Calculated properties

Task: estimate the PBEsol + Boltzmann transport with a constant relaxation time result for LuRu₂Si₂ (lutetium ruthenium silicide) [#139] (geometry optimized at the r²SCAN level) (remark: the same calculation in r2SCAN missed its lab check on Hall coefficients for a constant mean free path).
Answer: initial slope dρ_H/dB of the ordinary Hall resistivity for B ∥ a at 295 K (negative if electron-like) 1.93 ×10⁻¹⁰ m³/C, low-field ordinary Hall coefficient R_H at 295 K for B ∥ c 1.49 ×10⁻¹⁰ m³/C and directionally averaged low-field Hall coefficient R_0 at T = 295 K 1.78 ×10⁻¹⁰ m³/C

Task: estimate the ωB97M-V//ωB97X-D3(BJ) result for the gas-phase dissociative electron attachment e⁻ + BH(OEt) → B(OEt) + H⁻ (remark: not checked against measurements).
Answer: thermodynamic threshold energy at 0 K 1.48 eV

Task: estimate the DD-PBE0 on r2SCAN geometries result for a single interstitial Mo atom in a-Al₂O₃ (ensemble mean over amorphous models, lowest-energy site in each) (remark: not checked against measurements; a learned potential made the glass; this method may prefer other sites).
Answer: (+2/+3) thermodynamic transition level above the valence band edge 4.62 eV and (0/+2) thermodynamic transition level above the valence band edge 5.26 eV

Q: What does PBE0-D3(BJ) give for the gas-phase reaction SiH2Cl2 → SiH2Cl + Cl?
A: The reactant Si-Cl distance to the leaving group is 2.041 Å, the total Wiberg-Mayer bond order to the leaving ligand is 0.91, the relaxed force constant of the bond that breaks is 292 N/m, the net Bader charge on the leaving group in the reactant is -0.76 e and the vertical electronic dissociation energy (unrelaxed fragments) is 460 kJ mol⁻¹.

Task: estimate the a collision-limit estimate on ωB97M-V//PBE0-D3(BJ) result for the gas-phase reaction TiCp2I2 → TiCp2I + I (remark: not checked against measurements; unsure, as CCSD(T) disagrees).
Answer: upper limit of log10 k∞ (k∞ in s⁻¹) at 200 °C 1.8, upper limit of log10 k∞ (k∞ in s⁻¹) at 300 °C 4.5 and upper limit of log10 k∞ (k∞ in s⁻¹) at 400 °C 6.4

Task: estimate the r2SCAN result for Cu substituting for W at the (114)[1-10] symmetric tilt grain boundary in C11b WSi2 (most stable site, one solute atom per 0.82 nm²).
Answer: shortest Cu-Si distance from the solute 2.40 Å, shortest Cu-W distance from the solute 2.96 Å, Bader charge of the Cu solute -0.14 e and V_Voronoi of the Cu solute 13.9 Å^3

Q: What does HSE06 + Boltzmann transport with a constant mean free path give for TiPdGe (titanium palladium germanide) [#62] (at the r2SCAN equilibrium geometry, lattice constants ordered b < a < c) (remark: not checked against measurements; its Fermi surface is small, so slight doping could change this greatly; this method found a gap on its coarse mesh, which may be false)?
A: The orbital MR (B ⊥ I, Bλ = 100 T nm, three-axis average) is 8.3 %, the orbital MR (B ⊥ I, Bλ = 1000 T nm, three-axis average) is 310 %, the orbital Δρ_∥/ρ_0 averaged over three axes at Bℓ = 100 T·nm is 1.3 % and the orbital Δρ_∥/ρ_0 averaged over three axes at Bℓ = 1000 T·nm is 18 %.

Task: estimate the rev-vdW-DF2 result for the reaction Ir(MeCp)(chd)* + O* → Ir(cyclo[CH2CHCHCHCHCH])(MeCp)* + OH* on Ir(111) precovered with 5.0 O per nm² (1.61 nm² cell, chd: 1,3-cyclohexadiene) (remark: this method missed its lab check on clean surfaces' barriers).
Answer: E_act vs. separately adsorbed reactants 1.13 eV

Q: What does HSE06 on r2SCAN geometries give for InGaZnO₄ (R3m) containing 3.1×10²¹ cm⁻³ of Ge_Zn defects (25% of Zn sites) (crystalline, separate Ga and Zn layers, periodic dopants (q = 0), undoped r2SCAN cell, w/o SOC) (remark: this method missed its lab check)?
A: The optical band gap widening of the undoped host with the same number of electrons in the rigid-band model is 2.753 eV, the optical mass for the same number of electrons added to the frozen bands of the undoped host is 0.764 m_0 and the rigid-band unscreened plasma energy of the pristine host at equal electron density is 3.33 eV.

Q: What does RPBE//rev-vdW-DF2 give for atomic C adsorbed on Al/Ni-terminated NiAl(110) precovered with 4.3 CO per nm² (periodic surface cell of 0.94 square nanometres) (remark: the same calculation in rev-vdW-DF2 missed its lab check on clean surfaces)?
A: The formation energy with CH₄(g) and H₂(g) as reference states is 2.70 eV and the weakening of adsorption relative to the clean surface (positive if weaker) is 0.30 eV.

Q: What does r2SCAN+rVV10 give for a freestanding (111)-oriented HfO₂ thin film 2 cation layers thick, cut from the ferroelectric orthorhombic Pca2_1 phase (polar axis ∥ c, 1×2 cell (90 Å²), 1 O²⁻ per cell adsorbed on the (+) face and as many removed from the (−) face, signs from as-cut P) (remark: not checked against measurements; the film left that phase as it relaxed, and what it became depends on the search; the k-mesh can miss a band edge)?
A: The ionisation potential at the positive polar surface is 6.76 eV, the IP on the negative side of the polarization is 7.24 eV, the electron affinity χ of the positively poled surface is 2.21 eV, the depth of the conduction band minimum below the vacuum level of the negative polar face is 2.69 eV and the calculated energy band gap (counting any surface states) is 4.55 eV.

Q: What does r2SCAN give for the (213̄3) twin interface in TaN (WC type) (remark: not checked against measurements)?
A: The single-crystal cleavage work parallel to the boundary planes is 6.72 J m-2.

Task: estimate the r2SCAN result for an O vacancy near the interface of amorphous SiO2 on amorphous InGaZnO4 (model 2) (3.2 Å into the amorphous InGaZnO4 from interface 1) (remark: one site in one model; shallow levels aren't counted; a nearby site is lower; a lower state of another sort isn't counted; a lower structure may be missing).
Answer: equilibrium trap charge state with E_F at E_v of a-InGaZnO₄ 2 e and q at E_F = E_CBM of amorphous InGaZnO₄ 0.00 e

Q: What does DD-r2SCAN give for the v_{O} defect in θ-Al₂O₃ (minimum-energy configuration at every charge state) (remark: its two charges lie on unlike sites or axes; not checked against measurements)?
A: The (0/+2) thermodynamic transition level above the valence band edge is 4.49 eV, the dε(+2/0)/dP, referenced to the VBM is -11 meV/GPa and the d[E_C − ε(+2/0)]/dP is 56 meV/GPa.

Q: What does binary-encounter-Bethe (BEB) theory on Hartree-Fock orbitals with an ωB97M-V threshold give for gaseous Al(vinyl)Cl (name: chloro(vinyl)aluminium) (remark: not checked against measurements)?
A: The total electron-impact ionization cross section Q_ion(50 eV) is 11.0 Å², the total electron-impact ionization cross section Q_ion(70 eV) is 11.2 Å², the total electron-impact ionization cross section Q_ion(100 eV) is 10.6 Å², the total electron-impact ionization cross section Q_ion(200 eV) is 8.05 Å², the total electron-impact ionization cross section Q_ion(500 eV) is 4.56 Å² and the total electron-impact ionization cross section Q_ion(1000 eV) is 2.73 Å².

Q: What does r2SCAN give for Zr-Al divacancy in Zr-Al compound Zr₄Al₃ [#191] (remark: this method missed its lab check on diffusion in compounds; a lower path may exist; uses lower magnetic states in which it wasn't relaxed)?
A: The migration energy along the c axis is 2.35 eV and the defect formation energy plus migration barrier along the c axis, stoichiometric crystal at 300 °C is 6.53 eV.

Q: What does r2SCAN give for an O atom (bonded to 2 Ga and 2 Zn; 3.12 Å from the defect) at an O vacancy (charge 0; the missing O was bonded to 1 Ga and 2 Zn; nearest metals Zn at 1.3 Å, Ga at 1.8 Å, Zn at 2.8 Å, Ga at 3.0 Å and Zn at 3.1 Å) in amorphous ternary oxide containing gallium and zinc in a mole ratio of 2 to 1 (remark: not checked against measurements; a learned potential made the glass; includes a lasting rearrangement of the glass; with the core hole its sign may differ)?
A: The initial-state O 1s core-level binding energy shift relative to the O average in the defect-free film is 0.95 eV and the initial-state O 1s core-level shift (CLS) from the same atom's binding energy in the pristine structure is 0.03 eV.

Q: What does PBEsol give for Rh₆₅N₃₅ as a non-crystalline solid (melt-and-quench method) (remark: some light atoms bonded to each other; partly a metal with trapped N2 molecules; not fully relaxed; a learned potential made the glass)?
A: The mass density is 9.35 g/cm^3.

Task: estimate the r2SCAN result for the coincidence interface of C54 TiSi2(001) with Ru(0001) (matched at 1:3 surface cells, rotated by 29.9°, Ru strained by 2% and 1.4%, with a the shortest axis and c the longest) (remark: this method missed its lab check; an idealized interface).
Answer: W_adh 4.92 J m-2

Q: What does binary-encounter-Bethe (BEB) theory on Hartree-Fock orbitals with an ωB97M-V threshold give for gaseous Co(CO)(NO) (name: carbonyl(nitrosyl)cobalt) (remark: not checked against measurements; its ionization threshold is unsure; Hartree-Fock's electronic state may differ from DFT's; spin-contaminated)?
A: The total electron-impact ionization cross section Q_ion(50 eV) is 6.79 Å², the total electron-impact ionization cross section Q_ion(70 eV) is 7.73 Å², the total electron-impact ionization cross section Q_ion(100 eV) is 8.09 Å², the total electron-impact ionization cross section Q_ion(200 eV) is 7.31 Å², the total electron-impact ionization cross section Q_ion(500 eV) is 4.84 Å² and the total electron-impact ionization cross section Q_ion(1000 eV) is 3.10 Å².

Q: What does r2SCAN+rVV10 give for the reaction [C2H5O]* + MoCl5 → Cl* + [C2H5O]MoCl4 at a full inhibitor layer of ethanol (bound by EtOH + OH* → C2H5O* + H2O; 3.4 per nm²) on amorphous SiO2 with 4.1 OH per nm² (1.45 nm² cell) (remark: one patch of a glass that a learned potential made; the slab has a lower form)?
A: The length of the reacting Mo–O bond in the transition-state structure is 1.91 Å, the length of the reacting Cl–Si bond in the transition-state structure is 2.20 Å, the length of the reacting Mo–Cl bond in the transition-state structure is 2.57 Å and the length of the reacting O–Si bond in the transition-state structure is 2.40 Å.

Task: estimate the r2SCAN result for a Ga atom (neighbours O at 1.85, 1.86, 1.87 and 1.90 Å; nearest metal Zn at 3.07 Å) in amorphous mixed oxide of indium, gallium and zinc in the atomic proportions 1:1:4 (pristine, quenched model 2) (remark: not checked against measurements; a learned potential made the glass).
Answer: initial-state Ga 1s core-level binding energy shift relative to the Ga average in the defect-free film -0.06 eV

Q: What does r2SCAN+rVV10 give for a bilayer of GaSe-type In2SSe (S-In-In-Se from the bottom) on InSe with its upper layer shifted 7/12 of the cell's long diagonal from AbbA AbbA stacking (sites lettered from the bottom, anions in capitals, strained to a common lattice, AbbA BccB is at 1/3) (remark: not checked against measurements)?
A: The ΔE_stack w.r.t. AbbA BccB is 11.67 meV per unit cell, the van der Waals gap (distance between facing atomic planes) is 3.137 Å and the electrostatic potential of the top vacuum region relative to the bottom one is 122.8 mV.

Task: estimate the r2SCAN result for the Oᵢ defect in InGaZnO₄ (indium gallium zinc oxide) [#10] (Ga and Zn ordered in rows, charge -2, atom: O with 1 Ga at 1.87 Å, 3 Zn at 1.97 to 2.19 Å and 1 O at 2.42 Å, part of the defect).
Answer: ground-state Bader charge of O -1.28 e

Q: What does LC-ωPBE-D3(BJ)/SMD//B3LYP-D4 give for the aqueous cleavage of the Si-H bond of Si(OSiH3)3-H (a cluster model of silicon's native oxide) by HF2⁻ with NH4⁺ (3 extra explicit H2O, [preassociated etchant] = 1 M, associative mechanism) (remark: this method missed its lab check)?
A: The reactant-complex free energy at 25 °C, referenced to the free reactants is 35.2 kJ mol⁻¹, the first transition-state free energy referenced to the reactants at infinite separation (silicon–fluorine bond formation, 25 °C) is 56.1 kJ mol⁻¹, the Gibbs free energy change for forming the intermediate adduct from the separated reactants at 25 °C is 40.0 kJ mol⁻¹, the Gibbs energy of the second transition state relative to the separated reactants (Si-F forms, Si-H breaks and H transfer, 25 °C) is 81.2 kJ/mol and the Gibbs free energy of the product complex relative to the separated reactants at 25 °C is -72.5 kJ mol⁻¹.

Task: estimate the PBE0-D3(BJ) result for the gas-phase reaction Pb(OiPr)4 → PbH(OiPr)3 + Me2CO.
Answer: imaginary frequency of the transition state (absolute value) 874 cm⁻¹, interatomic distance between carbon and hydrogen in the transition state, for the bond that breaks 1.578 Å, interatomic distance between lead and oxygen in the transition state, for the bond that breaks 2.317 Å and TS Pb-H bond distance (bond being made) 1.929 Å

Task: estimate the LC-ωPBE-D3(BJ)/SMD//B3LYP-D4 result for aqueous-phase scission by HF of the Al–O linkage in the [Al(OH)₃–OSi(OH)₃]⁻ cluster representing a silicate of aluminum (1 M etchant, 3 more waters treated explicitly, bond from the metal to the incoming group forms first) (remark: this method missed its lab check; includes the metal's uptake of water; the metal may hold too few waters; forms with a further bridge, which can be much lower, were left out).
Answer: reactant-complex free energy at 25 °C, referenced to the free reactants -4.7 kJ mol⁻¹, first transition-state free energy referenced to the reactants at infinite separation (aluminum–fluorine bond formation, 25 °C) 30.3 kJ mol⁻¹, G(first intermediate) − G(separated reactants) at 25 °C (intermediate with the bond intact and a new non-water group on the metal) -37.2 kJ mol⁻¹, relative Gibbs energy of TS2 (2 H transfers, 25 °C, separated reactants = 0) 27.0 kJ mol⁻¹, ΔG(IM2) relative to isolated reactants (bond unbroken, new metal-bound group other than H₂O, T = 25 °C) 6.1 kJ mol⁻¹ and Gibbs free energy of the product complex relative to the separated reactants at 25 °C -14.5 kJ mol⁻¹

Task: estimate the LAK on r2SCAN geometries result for an O atom (bonded to 3 In and 1 Ga; 3.94 Å from the defect) at an O vacancy holding two H (charge +2; as one H on metal and a hydroxyl; the missing O was bonded to 1 In and 2 Ga; nearest metals In at 1.8 Å, Ga at 1.8 Å, Ga at 2.7 Å, Ga at 2.9 Å and Ga at 3.5 Å) in amorphous ternary oxide containing indium and gallium in a mole ratio of 3 to 1 (remark: such values missed their lab check; a learned potential made the glass).
Answer: ¹⁷O quadrupole coupling constant (C_Q) -2.31 MHz

Task: estimate the HSE06 on r2SCAN+rVV10 geometries result for a free-standing (010) slab of monoclinic (P21/c) ZrO₂ with 6 cation layers (Cl substituted for O at 2 Cl per O, 1 O replaced per 27 Å² on each face) (remark: this method missed its lab check; the k-mesh can miss a band edge).
Answer: ionisation energy from the bulk band edge (mean of both faces) 9.31 eV

Q: What does r2SCAN give for an extra La atom in hydrogenated amorphous silicon carbide (SiC:H) with 42% H (charge 0, mean over cells' lowest sites) (remark: the glass is a bond-switching model; charge or spin leaves the guest in some cells)?
A: The total magnetisation is 1 μ_B.

Task: estimate the r2SCAN result for a Zn atom (bonded to 4 O; 3.08 Å from the defect) at interstitial H (charge +1; as a hydroxyl; nearest metals Zn at 2.3 Å, Zn at 2.5 Å, In at 2.7 Å, Ga at 2.9 Å and Ga at 3.0 Å) in amorphous mixed oxide of indium, gallium and zinc in the atomic proportions 2:2:1 (remark: not checked against measurements; a learned potential made the glass; includes a lasting rearrangement of the glass; without the cell's charged background, about 0.2 eV higher per unit of positive charge; with the core hole its sign may differ).
Answer: initial-state Zn 1s core-level binding energy shift relative to the Zn average in the defect-free film 0.63 eV and initial-state Zn 1s core-level shift (CLS) from the same atom's binding energy in the pristine structure 0.08 eV

Task: estimate the transition-state theory on r2SCAN-D4//PBE0-D3(BJ) result for the gas-phase reaction Bi(OiPr)3 → Bi(OH)(OiPr)2 + propene (remark: not checked against measurements).
Answer: common logarithm of the unimolecular rate coefficient in the high-pressure limit (s⁻¹), 200 °C -10.8, common logarithm of the unimolecular rate coefficient in the high-pressure limit (s⁻¹), 300 °C -6.4 and common logarithm of the unimolecular rate coefficient in the high-pressure limit (s⁻¹), 400 °C -3.3